Calculated properties

Within r2SCAN on HSE06 geometries, Siᵢ in 4H-CSi (4H polytype, charge +3, spin 1/2, about C3v symmetry, nucleus: C with 5 Si at 1.83 to 2.06 Å, 1.83 Å from the atom with the most spin, mean of 3 alike) (remark: this charge is never the stable one) is found to have a N↑ − N↓ in the atom's Voronoi cell of 0.041 electrons.
Within ωB97M-V/SMD//B3LYP-D4, the first transition state in the aqueous cleavage of the As-O bond of As(OH)2-OAs(OH)2 (a cluster model of the native oxide of a III-V compound of As) by water (3 further explicit waters, in pure water, associative path; at this point: As-O forms) is found to have an As-O Wiberg bond order (bond to the leaving group) of 0.37, an IAO net charge q(As) of the central atom of 1.35 e, an IAO atomic charge on the departing O atom of -0.75 e and an As-O Wiberg bond order (forming bond) of 0.05.
anatase TiO2 with 1 Sc for Ti and 1 F for O in 8 formula units (lowest arrangement found, stress-free, space group Cmm2) was studied in DD-PBE0 on r2SCAN+rVV10 geometries (remark: not checked against measurements), where its calculated band gap Eg equals 3.7 eV.
Within B3LYP-D4/C-PCM, the second intermediate in the aqueous cleavage of the Si-Ge bond of Si(OH)3-GeH3 (a cluster model of SiGe) by water (3 further explicit waters, in pure water, associative path; at this point: with the bond broken and a new group on the center) is found to have a length of the Si–Ge bond to the leaving group of 4.192 Å.
Within optB88-vdW//rev-vdW-DF2, NH₂NH on NH/Ir(111) at a precoverage of 7.8 NH/nm² (1.03 nm² cell) (remark: the same calculation in rev-vdW-DF2 missed its lab check on clean surfaces; the layer rearranges into a higher form than its reference, and a lower one may exist) is found to have a reaction energy of formation from gaseous NH₃ and gaseous H₂ of 1.64 eV and a ΔE_ads relative to the clean surface (positive = weaker adsorption) of 1.23 eV.
Within DFT-r2SCAN, a Zn atom (bonded to 4 O at 1.90 to 2.06 Å) in amorphous InGaZnO4 (cooled at 3 K/ps) (defect-free, quenched sample 5) (remark: such values missed their lab check; a learned potential made the glass) is found to have a ⁶⁷Zn NQCC (C_Q) of -17.1 MHz and a η (EFG) of 0.82.
Within transition-state theory on HSE06-D3(BJ)//r2SCAN+rVV10, the reaction Cl* + H* → HCl(g) (recombinative desorption) at neighbouring atoms of two dimers in one row (Ge-Cl and Ge-H) on otherwise clean 2×1-reconstructed Ge(001) with the first atom's dimer partner replaced by one Sn atom (2.56 nm² cell) (remark: r2SCAN+rVV10 missed its lab check on barriers; the products lie above the transition state) is found to have a decadic logarithm of the kinetic constant for passing over the barrier, k in s⁻¹, at 300 °C of 0.9, a decadic logarithm of the kinetic constant for passing over the barrier, k in s⁻¹, at 400 °C of 2.7 and a decadic logarithm of the kinetic constant for passing over the barrier, k in s⁻¹, at 500 °C of 4.0.
Within HSE06 on r2SCAN geometries, heavily bismuth-doped silicon (Fd-3m, 3.12% of sites substituted, 1.5×10²¹ cm⁻³) (periodic array of neutral dopants, at the undoped r2SCAN lattice, no spin-orbit coupling) (remark: not checked against measurements) is found to have an EF relative to the CB edge (undoped host, rigid bands, equal number of added electrons) of 0.358 eV and a g(EF) of the undoped host in the rigid-band model at equal electron concentration of 7.6e+21 per eV per cm³.
Within PBE0-D3(BJ), gaseous LuEt3 is found to have a d_Lu-C (central atom-ligand bond) of 2.277 Å, an IAO net atomic charge on the central lutetium atom of 1.18 e and a Bader charge of the central Lu atom of 1.93 e.
The removal of one surface atom as WF4(g) on initially bare W(110), after adsorbing 4.7 F per nm² (0.85 nm² cell) was studied in r2SCAN+rVV10 (remark: not checked against measurements; an upper bound), where its removal energy at the easiest site found, with any ligands taken from the surface equals 7.91 eV.
(2,4-dimethylpentadienyl)(ethylcyclopentadienyl)ruthenium adsorbed on a full inhibitor layer of butylphosphonic acid (bound by BuPO3H2 → PC4H10O3* + ½ H2; 5.7 per nm²), less one molecule per cell, on bare Ru(0001) (1.57 nm² cell, gas at 10 Pa) was studied in transition-state theory on r2SCAN+rVV10 (remark: not checked against measurements; the reference layer relaxed to a lower form; with estimated vibrations), where its log10 of the equilibrium site occupancy (fraction of sites) by the intact molecule at 250 °C, neglecting reactions equals -10.3.
Within HSE06 + Boltzmann transport with a constant relaxation time, LaMgRh (Pnma) (r2SCAN structure, axes b < a < c) (remark: the same calculation in r2SCAN missed its lab check on Hall coefficients for a constant mean free path; so anisotropic that a polycrystal's value can lie far from the mean) is found to have a weak-field ordinary Hall coefficient at 295 K with the magnetic field along the a axis of -3.06 ×10⁻¹⁰ m³/C, a low-field ordinary Hall constant at 295 K for a field applied along the b direction (positive if hole-like) of -3.10 ×10⁻¹⁰ m³/C, a low-field ordinary Hall coefficient RH at 295 K for B ∥ c of 2.93 ×10⁻¹⁰ m³/C and a directional mean of the ordinary Hall coefficient for ωcτ ≪ 1 at 295 K (RH < 0 for electrons) of -1.08 ×10⁻¹⁰ m³/C.